Calculated properties

Task: estimate the PBEsol result for Si: silicon with 1 B added and 3 Si removed, structure 4d1651.
Answer: net change in energy since the start -1.07 eV

Task: estimate the r²SCAN+rVV10 result for BiHgO2Cl [P21/m].
Answer: total magnetic moment per atom 0.0 μ_B/atom

Task: estimate the r²SCAN+rVV10 result for the ordered PdPtSe0.5S1.5 (114) surface [P-4m2].
Answer: surface energy per unit area 1.1 J m-2

Q: What does HSE06 give for α-zirconium nitride iodide?
A: The calculated smallest valence-to-conduction band separation at the same k-point is 2.19 eV.

Task: estimate the r²SCAN+rVV10 result for the La3SnB (100) surface [Pm-3m].
Answer: surface energy per unit area 0.9 J m-2

Q: What does HSE06 with charge correction, and PBE+U band edges corrected to HSE06 give for the mercury defect in GaN?
A: The transition level referenced to the VBM is 0.9975 eV and the photoluminescence (PL) transition energy is 2.06 eV.

Q: What does r²SCAN give for L10 TiIr?
A: The total magnetic moment per atom is 0.0 μ_B/atom.

Q: What does r²SCAN give for Pd5GaP [P4/mmm]?
A: The total magnetic moment per atom is 0.0 μ_B/atom.